First-principles data

Within transition-state theory on rev-vdW-DF2//r2SCAN+rVV10, the reaction O-H* + TiCl4 → O-TiCl3* + HCl (first ligand exchange) on 4H-SiC(0001) with 1 ML OH (one per top Si) (A_cell = 0.98 nm²) (remark: r2SCAN+rVV10 missed its lab check on barriers; a higher saddle may lie on the way; on the hexagonally stacked one of this polytype's two terraces) is found to have a log10 k for the surface reaction of the adsorbed reactant (k in s⁻¹, 300 °C) of 3.8 and a log10 k for the surface reaction of the adsorbed reactant (k in s⁻¹, 400 °C) of 4.8.
The reaction O-V(NMe2)3* + H2O + H2O → O-V(NMe2)2(OH)* + HNMe2 + H2O (co-reactant's ligand exchange; following O-H* + V(NMe2)4 → O-V(NMe2)3* + HNMe2; the grafted V is bonded to one O of the surface) on α-cristobalite SiO2(101) with 4.9 single silanols per nm² (1.63 nm² cell) was studied in transition-state theory on ωB97M-V//r2SCAN+rVV10 (remark: r2SCAN+rVV10 missed its lab check on barriers; the products lie above the transition state; the reference surface isn't in its lowest form; the reference surface relaxed to a lower form), where its log10 k (s⁻¹) for barrier crossing from the adsorbed state, 100 °C equals 5.9, its log10 k (s⁻¹) for barrier crossing from the adsorbed state, 200 °C equals 6.7, its log10 k (s⁻¹) for barrier crossing from the adsorbed state, 300 °C equals 7.2 and its log10 k (s⁻¹) for barrier crossing from the adsorbed state, 400 °C equals 7.5.
The reaction O-H* + Sn(OMe)4 → O-Sn(OMe)3* + MeOH (first ligand exchange) on hydroxylated α-Al2O3(0001), with 15.3 bridging OH per nm² (A_cell = 1.37 nm²) was studied in transition-state theory on HSE06-D3(BJ)//r2SCAN+rVV10 (remark: r2SCAN+rVV10 missed its lab check on barriers; the products lie above the transition state), where its log10 k for the surface reaction of the adsorbed reactant (k in s⁻¹, 100 °C) equals 9.6, its log10 k for the surface reaction of the adsorbed reactant (k in s⁻¹, 200 °C) equals 10.3, its log10 k for the surface reaction of the adsorbed reactant (k in s⁻¹, 300 °C) equals 10.8 and its log10 k for the surface reaction of the adsorbed reactant (k in s⁻¹, 400 °C) equals 11.1.
The reaction F* + H* → HF(g) (recombinative desorption) at two neighbouring top atoms (Ge-F and Ge-H) on otherwise H-covered Ge(111) (1.25 nm² cell) was studied in transition-state theory on HSE06-D3(BJ)//r2SCAN+rVV10 (remark: r2SCAN+rVV10 missed its lab check on barriers), where its log10 of the rate constant in s⁻¹ at 300 °C equals -3.5, its log10 of the rate constant in s⁻¹ at 400 °C equals -1.1 and its log10 of the rate constant in s⁻¹ at 500 °C equals 0.8.
The reaction Co(C5H5)(CO)* → Co(C5H5)* + CO* (further dissociation; following CoCp(CO)2 → Co(C5H5)(CO)* + CO*; the grafted Co is bonded to four Co of the surface) on clean Co(0001) (in-plane supercell area 0.84 nm²) was studied in transition-state theory on r2SCAN+rVV10 (remark: not checked against measurements), where its log10 of the rate constant in s⁻¹ at 100 °C equals 9.4, its log10 of the rate constant in s⁻¹ at 200 °C equals 10.4, its log10 of the rate constant in s⁻¹ at 300 °C equals 11.0 and its log10 of the rate constant in s⁻¹ at 400 °C equals 11.4.
Within transition-state theory on rev-vdW-DF2//r2SCAN+rVV10, the reaction GaCl3(g) → GaCl2* + Cl* (dissociative adsorption; GaCl2 goes to the Sb atom and Cl to the Ga atom) at two bonded surface atoms (bare Ga and bare Sb) on clean (110) surface of GaSb (in-plane supercell area 1.58 nm²) (remark: r2SCAN+rVV10 missed its lab check on barriers) is found to have a log10 k (s⁻¹) for barrier crossing from the adsorbed state, 400 °C of 7.0, a log10 k (s⁻¹) for barrier crossing from the adsorbed state, 550 °C of 8.1 and a log10 k (s⁻¹) for barrier crossing from the adsorbed state, 700 °C of 8.8.
The reaction PH2C(CH3)3(g) → PHC(CH3)3* + H* (dissociative adsorption; PHC(CH3)3 goes to the Ga atom and H to the P atom) at the two atoms of one dimer (bare Ga and bare P) on adsorbate-free GaP(001)-2×4 with mixed dimers (A_cell = 2.36 nm²) was studied in transition-state theory on HSE06-D3(BJ)//r2SCAN+rVV10 (remark: r2SCAN+rVV10 missed its lab check on barriers), where its log10 k for the surface reaction of the adsorbed reactant (k in s⁻¹, 400 °C) equals 5.2, its log10 k for the surface reaction of the adsorbed reactant (k in s⁻¹, 550 °C) equals 6.7 and its log10 k for the surface reaction of the adsorbed reactant (k in s⁻¹, 700 °C) equals 7.6.
The reaction N-H* + Mn(iPr-amd)2 → N-Mn(iPr-amd)* + HiPr-amd (first ligand exchange; iPr-amd = N,N'-diisopropylacetamidinato) on β-Si3N4(0001) surface with 6.0 NH2/nm² and 6.0 NH/nm² (in-plane supercell area 1.50 nm²) was studied in transition-state theory on HSE06-D3(BJ)//r2SCAN+rVV10 (remark: r2SCAN+rVV10 missed its lab check on barriers; a higher saddle may lie on the way; the products lie above the transition state), where its log10 k (s⁻¹) for barrier crossing from the adsorbed state, 100 °C equals 7.4, its log10 k (s⁻¹) for barrier crossing from the adsorbed state, 200 °C equals 8.5, its log10 k (s⁻¹) for barrier crossing from the adsorbed state, 300 °C equals 9.3 and its log10 k (s⁻¹) for barrier crossing from the adsorbed state, 400 °C equals 9.8.
Within transition-state theory on r2SCAN+rVV10, the reaction B(C2H5)3(g) + NH2* → NH(B(C2H5)2)* + C2H6(g) (exchange with a surface group; the two bonds swap partners) at a surface Ga atom on otherwise bare GaN(10-10) (with an H-terminated N neighbour, 1.32 nm² supercell) (remark: not checked against measurements) is found to have a log10 of the rate constant in s⁻¹ from an intermediate at 700 °C of 7.5, a log10 of the rate constant in s⁻¹ from an intermediate at 900 °C of 8.5 and a log10 of the rate constant in s⁻¹ from an intermediate at 1100 °C of 9.1.
Within transition-state theory on r2SCAN+rVV10, the reaction GeH3Cl(g) → GeH3* + Cl* (dissociative adsorption) at neighbouring atoms of two dimers in one row (bare Si and bare Si) on otherwise H-passivated Si(001)-2×1 surface (in-plane supercell area 2.36 nm²) (remark: this method missed its lab check on barriers) is found to have a log10 k (s⁻¹) for barrier crossing from the adsorbed state, 800 °C of 11.8 and a log10 k (s⁻¹) for barrier crossing from the adsorbed state, 1000 °C of 11.9.
Within transition-state theory on RPBE//r2SCAN+rVV10, the reaction Te (adatom) + As (top layer) → Te (top layer) + As (adatom) (an adatom's exchange into the top layer) on clean InAs(110) (1.57 nm² cell) (remark: not checked against measurements; this method's largest rise lies between other states) is found to have a log10 of the rate constant in s⁻¹ at 400 °C of 8.7, a log10 of the rate constant in s⁻¹ at 550 °C of 9.4 and a log10 of the rate constant in s⁻¹ at 700 °C of 9.9.
Within transition-state theory on rev-vdW-DF2//r2SCAN+rVV10, the reaction H2O → OH* + H* (dissociative adsorption) on clean Nb(110) (in-plane supercell area 1.23 nm²) (remark: r2SCAN+rVV10 missed its lab check on barriers) is found to have a log10 k (s⁻¹) for barrier crossing from the adsorbed state, 100 °C of 12.0, a log10 k (s⁻¹) for barrier crossing from the adsorbed state, 200 °C of 12.1, a log10 k (s⁻¹) for barrier crossing from the adsorbed state, 300 °C of 12.1 and a log10 k (s⁻¹) for barrier crossing from the adsorbed state, 400 °C of 12.2.
Within transition-state theory on HSE06-D3(BJ)//r2SCAN+rVV10, the reaction H* + H* → H2(g) (recombinative desorption) at an adatom and the nearest rest atom (Ge-H and Sn-H) on otherwise clean Ge(111)-2×2 with adatoms (1.66 nm² cell) (remark: r2SCAN+rVV10 missed its lab check on barriers) is found to have a log10 of the rate constant in s⁻¹ at 300 °C of 2.3, a log10 of the rate constant in s⁻¹ at 400 °C of 3.9 and a log10 of the rate constant in s⁻¹ at 500 °C of 5.1.
The reaction GeCl3* → GeCl2* + Cl* (decomposition of an adsorbed fragment; the group's Cl moves to a surface Ge atom that is two bonds from its site, and its Ge atom bonds to a surface Ge atom that is two bonds from its site) at the two atoms of one dimer (Ge-GeCl3 and Ge-Cl) on otherwise clean Si(001)-2×1, with its top layer of Ge (2.36 nm² cell) was studied in transition-state theory on r2SCAN+rVV10 (remark: this method missed its lab check on barriers; a state with two lone dangling bonds may have a lower, spin-polarized form; may be too high, as neighbouring dimers tilt alike at a saddle), where its log10 of the rate constant in s⁻¹ at 400 °C equals 7.9, its log10 of the rate constant in s⁻¹ at 600 °C equals 9.1, its log10 of the rate constant in s⁻¹ at 800 °C equals 9.8 and its log10 of the rate constant in s⁻¹ at 1000 °C equals 10.3.
Within transition-state theory on HSE06-D3(BJ)//r2SCAN+rVV10, the reaction GaCl3(g) → GaCl2* + Cl* (dissociative adsorption; GaCl2 goes to the As atom and Cl to the In atom) at two bonded surface atoms (bare In and bare As) on clean (110) surface of InAs (in-plane supercell area 1.57 nm²) (remark: r2SCAN+rVV10 missed its lab check on barriers) is found to have a log10 k (s⁻¹) for barrier crossing from the adsorbed state, 400 °C of 6.8, a log10 k (s⁻¹) for barrier crossing from the adsorbed state, 550 °C of 7.9 and a log10 k (s⁻¹) for barrier crossing from the adsorbed state, 700 °C of 8.7.
Within transition-state theory on HSE06-D3(BJ)//r2SCAN+rVV10, the reaction OH* + H2O2 → OOH* + H2O (surface group's replacement) on InGaZnO4 (amorphous, OH coverage 6.9 nm⁻²) (A_cell = 1.16 nm²) (remark: not checked against measurements; a higher saddle may lie on the way; one patch of a glass that a learned potential made; the products lie above the transition state) is found to have a log10 k for the surface reaction of the adsorbed reactant (k in s⁻¹, 400 °C) of 6.4.